{"formula": "Ti substituting for Si at the (103)[010] symmetric tilt grain boundary in C11b WSi2", "case": "one solute atom per 1.00 nm²", "xc": "r2SCAN", "remark": "not checked against measurements", "energy of the solute at its most stable segregation site minus that on a substitutional site in bulk WSi2 [eV]": -1.67}
{"formula": "pristine monoclinic HfO2(001)", "case": "surface O atom (bonded to Hf, and to O of the adsorbate; 0.1 Å below the adsorbate-free surface's top heavy atom) beside intact adsorbed RuO4, surface coverage 0.95 nm⁻²", "xc": "HSE06 ΔSCF on r2SCAN+rVV10 geometries", "remark": "its lab check passed, but had no case like this; the surface is metastable, as it has a lower form; a bond of the surface opens; less sure, as electrons probably drifted into a level that the hole pulls down", "O 1s core-level binding energy (CLBE, from the surface's pre-adsorption vacuum level, aligned to one measured peak) [eV]": 537.77, "oxygen 1s core-electron binding energy shift (ΔCEBE) from the same level in the substrate [eV]": 1.72}
{"formula": "amorphous oxide of In and Zn in the atomic ratio 1:1", "case": "O atom (neighbours Zn at 1.93 Å (which has 3 O), In at 2.19 Å (6 O), In at 2.20 Å (6 O), In at 2.32 Å (5 O); 2.56 Å from the defect) at an O vacancy (charge +2; the missing O was bonded to 2 In and 2 Zn; nearest metals Zn at 2.4 Å, In at 2.5 Å, Zn at 2.7 Å, In at 2.8 Å and Zn at 2.9 Å), broadening = 1 eV, energy calibrated to expt. ZnO peak", "xc": "r2SCAN with a full core hole", "remark": "such values missed their lab check; a learned potential made the glass", "O K-edge absorption threshold (taken at a cross-section of 0.25 Mb) [eV]": 531.42, "O K-edge XAS centroid (528–548 eV) [eV]": 538.47, "oxygen K-edge absorption peak energy (1st of 6 peaks) [eV]": 533.0, "energy of the 2nd of 6 maxima in the oxygen K-edge X-ray absorption spectrum [eV]": 534.9, "position of the 3rd of 6 oxygen K-edge X-ray absorption peaks [eV]": 536.8, "O K-edge NEXAFS peak position (4th of 6) [eV]": 539.0}
{"formula": "gaseous LaMe", "case": "name: methyllanthanum", "xc": "binary-encounter-Bethe (BEB) theory on G0W0 levels//ωB97X-D3(BJ)", "remark": "not checked against measurements", "total electron impact ionisation cross-section at 8 eV [Å²]": 2.89, "total electron impact ionisation cross-section at 10 eV [Å²]": 4.73, "total electron impact ionisation cross-section at 12 eV [Å²]": 6.21, "total electron impact ionisation cross-section at 15 eV [Å²]": 7.94, "total electron impact ionisation cross-section at 20 eV [Å²]": 9.91, "total electron impact ionisation cross-section at 30 eV [Å²]": 11.7}
{"formula": "Mg atom dissolved interstitially in amorphous Nb2O5", "case": "Fermi energy at midgap", "xc": "r2SCAN+rVV10 on r2SCAN geometries", "remark": "not checked against measurements; a learned potential made the glass", "ground-state charge state [e]": 2}
{"formula": "NiSi2", "sg": "Fm-3m", "case": "vacancy-mediated migration of iridium, initial configuration Ir on Si site plus V(Si), ground-state pair has Ir shifted to the Ni site", "xc": "r2SCAN", "Q_Bader(Ir), lowest-energy state [e]": -2.28, "Ir magnetic moment in the lowest-energy configuration [μB]": 0, "defect relaxation volume in the ground state [Å^3]": -7.7, "closest Ir-Si contact in the lowest-energy structure [Å]": 2.33, "closest Ir-Ni contact in the lowest-energy structure [Å]": 2.66}
{"formula": "ZnInGaO4", "sg": "R3m", "case": "substitutional vanadium impurity at the indium site, ordered model, q = +1, S = 1/2", "xc": "PBEsol", "remark": "sensitive to a small gap between the defect's levels", "on-site force constant of V along the softest direction [eV/Å²]": 12.6, "on-site IFC of V (intermediate axis) [eV/Å²]": 16.4, "on-site spring constant k_max of vanadium in the direction of greatest stiffness [eV/Å²]": 18.6}
{"formula": "In4AsP3", "sg": "P-43m", "case": "interstitial Ag, an ordered alloy, with the pure elements as reservoirs", "xc": "rev-vdW-DF2 with HSE06 band edges", "remark": "a lower state may be missing; not checked against measurements", "defect formation energy at mid-gap [eV]": 1.21, "lowest-formation-energy charge state at midgap [e]": 1}
{"formula": "initially bare tetragonal SrTiO3(001), SrO-ended, after replacing 5.0 O per nm² by S", "case": "periodic surface cell, 1.21 nm² in area", "xc": "r2SCAN+rVV10", "pre-modification mean Bader charge of surface Ti that becomes bonded to 1 added S [e]": 2.32, "post-modification mean Bader charge of surface Ti bound to 1 added S [e]": 2.26, "mean d(Ti–O) of intact back bonds, pre-modification, surface Ti receiving 1 added S [Å]": 1.957, "mean Ti–O back-bond length after modification, intact back bonds of surface Ti bonded to 1 added S [Å]": 1.938}
{"formula": "amorphous In-Ga-Zn oxide (In:Ga:Zn = 1:4:1)", "case": "O atom (bonded to 3 Ga; 2.53 Å from the defect) at interstitial H (charge +1; as a hydroxyl; nearest metals Ga at 2.5 Å, Ga at 2.5 Å, Ga at 2.8 Å, Ga at 2.8 Å and In at 3.0 Å)", "xc": "HSE06 on r2SCAN geometries", "remark": "such values missed their lab check; a learned potential made the glass", "¹⁷O quadrupolar coupling constant C_Q [MHz]": 5.85}
{"formula": "Pca2_1 Hf0.5Zr0.5O2(111) ferroelectric capacitor with Pt(111) electrodes under short-circuit boundary conditions", "case": "6 cation planes thick, ordered alloy, fcc Pt strained to fit the film, abrupt single-domain model, polarization counted from cubic fluorite, with Al in place of all the outermost cations and 1/2 O removed for each outermost cation at its top interface, polarized away from the top interface", "xc": "PBEsol on r2SCAN+rVV10 geometries", "remark": "not checked against measurements; an electrode reconstructed", "out-of-plane electric field E_film (negative if opposed to the polarization P) [MV/cm]": -0.4}
{"formula": "amorphous In-Ga-Zn oxide (In:Ga:Zn = 1:3:6)", "case": "Zn atom (bonded to 4 O; 3.69 Å from the defect) at an O vacancy holding one H (charge +1; as H on metal; the missing O was bonded to 1 In, 1 Ga and 2 Zn; nearest metals Zn at 1.9 Å, Zn at 2.0 Å, Ga at 2.4 Å, In at 2.4 Å and Zn at 2.9 Å)", "xc": "r2SCAN", "remark": "not checked against measurements; a learned potential made the glass; without the cell's charged background, about 0.2 eV higher per unit of positive charge; with the core hole its sign may differ", "Zn 1s binding energy shift in the initial-state approximation, relative to the Zn mean in the pristine film [eV]": 0.23, "Zn 1s binding energy shift without final-state effects, relative to the same atom in the absence of the defect [eV]": 0.25}